* La2Ag2O5 (space group C2/m), Hg substituting for Ag, 1 in 8: BEEF-vdW density of electronic states g(E) within roughly 0.4 eV on either side of the Fermi level 0.188 states/eV per atom
* orthorhombic Sr4Ga3Ge (space group Pmm2, #25), neutral oxygen interstitial defect (O_i), supercell of 32 atoms: vdW-DF-C09 density of electronic states g(E) within roughly 0.4 eV on either side of the Fermi level 0.590 states/eV per atom
* NiSbS (space group P213): DFT-r2SCAN density of electronic states g(E) within roughly 0.4 eV on either side of the Fermi level 0.453 states/eV per atom
* orthorhombic CaFe2Si2 (space group Fmmm, #69): DFT-r2SCAN density of electronic states g(E) within roughly 0.4 eV on either side of the Fermi level 0.512 states/eV per atom, spin polarization near E_F 11.74 %, maximum spin magnetic moment on a single atom 2.282 μ_B
* monoclinic La2Pd5PtSi (space group Cm, #8): DFT-PBEsol density of electronic states g(E) within roughly 0.4 eV on either side of the Fermi level 0.391 states/eV per atom
* hexagonal Hf5ZnSb3 (space group P63/mcm, #193), indium atom occupying an antimony lattice site (In_Sb), In doping level: 16.7%: N12 density of electronic states g(E) within roughly 0.4 eV on either side of the Fermi level 0.514 states/eV per atom
* TiPd2Zn (space group I4/mmm), Cd substituting for Zn, 20% Cd: BLYP (remark: doubtful: the average over energy may be far from the value at the Fermi level itself, and can even change the other way) density of electronic states g(E) within roughly 0.4 eV on either side of the Fermi level 0.816 states/eV per atom
* orthorhombic Ta5Al3 (space group Cmmm, #65), tungsten atom occupying a tantalum lattice site (W_Ta) (site 1 of 3), sublattice concentration 1/20: DFT-r2SCAN density of electronic states g(E) within roughly 0.4 eV on either side of the Fermi level 0.527 states/eV per atom
* trigonal PtTe2 (space group P-3m1, #164), calcium atom occupying a platinum lattice site (Ca_Pt), sublattice concentration 1/18: r2SCAN+SOC density of electronic states g(E) within roughly 0.4 eV on either side of the Fermi level 0.338 states/eV per atom
* anticotunnite Mg2Si: rev-vdW-DF2 density of electronic states g(E) within roughly 0.4 eV on either side of the Fermi level 0.202 states/eV per atom
* tetragonal LaY2In3 (space group P4/mmm, #123): DFT-HSE06 density of electronic states g(E) within roughly 0.4 eV on either side of the Fermi level 0.443 states/eV per atom
* B2 CoAl, silicon atom occupying an aluminum lattice site (Si_Al), sublattice concentration 1/16: r2SCAN+SOC density of electronic states g(E) within roughly 0.4 eV on either side of the Fermi level 0.518 states/eV per atom
* orthorhombic Ni4AlGe (space group Pmc21, #26), indium atom occupying an aluminum lattice site (In_Al), sublattice concentration 1/4: HISS density of electronic states g(E) within roughly 0.4 eV on either side of the Fermi level 0.253 states/eV per atom
* trigonal ScMo3Fe8 (space group P3m1, #156): DFT (LDA) (remark: doubtful) density of electronic states g(E) within roughly 0.4 eV on either side of the Fermi level 1.481 states/eV per atom, spin polarization near E_F -1.62 %, maximum spin magnetic moment on a single atom 1.373 μ_B
* monoclinic ordered W0.25Mo0.75P1.5As0.5 (space group Cm, #8), neutral molybdenum antisite on the phosphorus site (Mo_P) (site 3 of 6), supercell of 36 atoms: DFT-r2SCAN density of electronic states g(E) within roughly 0.4 eV on either side of the Fermi level 0.237 states/eV per atom
* rhombohedral La2FeZnO6 (space group R-3, #148): DFT-r2SCAN (remark: doubtful: the cell's symmetry or starting geometry may have kept it from a lower structure) density of electronic states g(E) within roughly 0.4 eV on either side of the Fermi level 0.150 states/eV per atom, spin polarization near E_F 96.68 %
* rhombohedral AgCu (space group R-3m, #166), cadmium atom occupying a silver lattice site (Cd_Ag) (site 3 of 3), Cd doping level: 6.67%: r2SCAN+SOC density of electronic states g(E) within roughly 0.4 eV on either side of the Fermi level 0.267 states/eV per atom
* tetragonal ordered PdNiGe0.5Si0.5 (space group P4mm, #99), neutral silicon antisite on the palladium site (Si_Pd) (next to 4 Ge, 4 Ni, 4 Pd and 1 Si), supercell of 24 atoms: mBEEF density of electronic states g(E) within roughly 0.4 eV on either side of the Fermi level 0.338 states/eV per atom
* hexagonal LaPt2Al3 (space group P6/mmm, #191): DFT-PBEsol density of electronic states g(E) within roughly 0.4 eV on either side of the Fermi level 0.527 states/eV per atom
* orthorhombic Nb2MnFe2Al (space group Cmcm, #63): DFT-PBEsol density of electronic states g(E) within roughly 0.4 eV on either side of the Fermi level 0.922 states/eV per atom, spin polarization near E_F 26.23 %, modulus of rigidity (Hill average) 106.9 GPa, modulus of elasticity (Hill average) 274.5 GPa, maximum zone-centre vibrational frequency of the computational cell 451.1 cm-1, maximum spin magnetic moment on a single atom 1.460 μ_B
* monoclinic Y6PtTe3S2 (space group C2/m, #12), bromine atom occupying a tellurium lattice site (Br_Te) (site 1 of 2), sublattice concentration 1/12: mBEEF density of electronic states g(E) within roughly 0.4 eV on either side of the Fermi level 0.412 states/eV per atom
* tetragonal Zr2Pt9Sn (space group P4/mmm, #123), cobalt atom occupying a platinum lattice site (Co_Pt) (site 2 of 4), sublattice concentration 1/18: DFT-PBEsol density of electronic states g(E) within roughly 0.4 eV on either side of the Fermi level 0.357 states/eV per atom, spin polarization near E_F -18.68 %, net spin magnetisation per cell 0.745 μ_B, maximum spin magnetic moment on a single atom 0.714 μ_B
* rhombohedral Li2SrAg2P2 (space group R-3m, #166), sulfur atom occupying a phosphorus lattice site (S_P), sublattice concentration 1/8: DFT-HSE06 density of electronic states g(E) within roughly 0.4 eV on either side of the Fermi level 0.122 states/eV per atom
* LiBa4Ru3O12 (space group Im-3m): DFT-PBEsol (remark: not the ground state) density of electronic states g(E) within roughly 0.4 eV on either side of the Fermi level 0.600 states/eV per atom, spin polarization near E_F 27.45 %, maximum spin magnetic moment on a single atom 0.499 μ_B